DFT results

| compound | space group | system | theory | remark | substitutional energy [eV] |
|---|---|---|---|---|---|
| Sc4AsSe3 | I4/mmm | P substituting for As, 1 in every 4 substituted | HSE06 hybrid DFT | doubtful: it includes the strain energy of another functional's geometry | -0.4 |
| YIrBi | P31m | Hf substituting for Y, 1 in every 9 substituted | DFT (PBEsol) | - | 0.5 |
| Hf8CN4 | R-3m | As substituting for N (site 2 of 2), 1 in every 8 substituted | HSE06 hybrid DFT | - | 3.9 |
| MgLa2MnC | P4/mmm | N substituting for C, 1 in 6 | MACE-MPA-0 (machine-learned potential) | - | -2.0 |
| Sn2Ge2SSe7 | P1 | Cl substituting for Se (site 6 of 7), 1 in 14 | HSE06+D3(BJ) | - | -0.7 |
| A15 V3Co | - | Mn substituting for vanadium, 1 in every 24 substituted | r2SCAN meta-GGA | doubtful | 0.3 |
| zinc telluride | P6_422 | C substituting for Zn, 1 in every 12 substituted | HSE06 hybrid DFT | - | 6.2 |
| Nb3Ir | Pm-3n | Na substituting for Ir, 1 in every 8 substituted | r2SCAN meta-GGA | - | 5.8 |
| IrCo3Ag3Cu | P-4m2 | Zn substituting for Ir, 1 in every 4 substituted | SevenNet-0 (machine-learned potential) | - | -1.6 |
| InGa2AlP4 | I-4 | Cd substituting for Al, 1 in every 4 substituted | optB88-vdW | doubtful: it includes the strain energy of another functional's geometry | 2.0 |
| double perovskite cesium sodium bismuth chloride | - | O substituting for Cl, 1 in every 18 substituted | SevenNet-0 (machine-learned potential) | - | 1.4 |
| thortveitite-type Mn2P2O7 | C2/m | Bi substituting for Mn, 1 in 8 | r²SCAN+rVV10 | not the ground state | 3.6 |
| Y5Si3 | P63/mcm | Hf substituting for Y (8-fold site), 1 in 20 | r²SCAN-L | doubtful: it includes the strain energy of another functional's geometry | 0.6 |
| Ta4Ir5 | I4/mmm | Ag substituting for Ir (next to 6 Ir and 6 Ta), 1 in 15 | r²SCAN+rVV10 | - | 2.6 |
| dizirconium silicide | I4/mcm | Ba substituting for Zr, 1 in every 16 substituted | DFT (PBEsol) | - | 3.8 |
| AlNbCN | P3m1 | Hf substituting for Nb (next to 1 C and 4 N), 1 in 12 | r²SCAN+rVV10 | - | -1.0 |
| rock-salt MgSe | Fm-3m | Ga substituting for Mg, 1 in 16 | DFT (PBEsol) | - | 2.2 |
| K2H2MnOF5 | P2_1/m | S substituting for O, 1 in every 4 substituted | DFT (PBEsol) | not the ground state | 3.0 |
| NiAs-type aluminum arsenide | - | Zr substituting for Al, 1 in every 18 substituted | r²SCAN+SOC | doubtful: it includes the strain energy of another functional's geometry | -1.6 |
| NbRu2Pt | P4/mmm | Mo substituting for Nb, 1 in every 8 substituted | PET-MAD-S 1.6 (machine-learned potential) | - | 1.2 |
| Ni2Mo3O8 | P6_3mc | Fe substituting for Ni (4-fold site), 1 in every 4 substituted | AM05 | doubtful: it includes the strain energy of another functional's geometry | -1.0 |
| Al3AsSb2 | Pm | Zn substituting for Al (site 4 of 6), 1 in 12 | rSCAN | doubtful: it includes the strain energy of another functional's geometry | 0.8 |
| ScIr6Si4 | P-6m2 | As substituting for Si (6-fold site), 1 in every 12 substituted | HSE06 hybrid DFT | doubtful: it includes the strain energy of another functional's geometry | 1.1 |
| Cr4BiSe8 | R-3m | Al substituting for Cr (site 1 of 2), 1 in every 8 substituted | DFT (PBEsol) | - | -0.8 |
| RhNi2Zn3 | P4/mmm | Co substituting for Ni, 1 in every 8 substituted | HSE06 hybrid DFT | - | 1.2 |
| Sr3AsClBr2 | P4/mmm | Se substituting for Br, 1 in every 8 substituted | PET-OMat-S (machine-learned potential) | - | 1.1 |
| In2Al3P5 | C2 | Ge substituting for In, 1 in every 6 substituted | r²SCAN+D3(BJ) | - | 1.7 |
| fcc gold | - | substitutional Hf, 1 in every 27 substituted | HSE06 hybrid DFT | doubtful | -1.4 |
| Zr2Ti3Ni2 | C2/m | Co substituting for Ni, 1 in every 8 substituted | PET-OMat-S (machine-learned potential) | - | 0.0 |
| Ca3GaN | Pm-3m | O substituting for N, 1 in every 7 substituted | r²SCAN+D3(BJ) | - | -4.2 |
| MgY2HfO6 | P2_1/c | F substituting for O (site 3 of 3), 1 in every 24 substituted | DFT (PBEsol) | doubtful | 2.0 |
| Ge4SeTe3 | Cm | Br substituting for Se, 1 in every 4 substituted | DFT-LDA | - | 0.2 |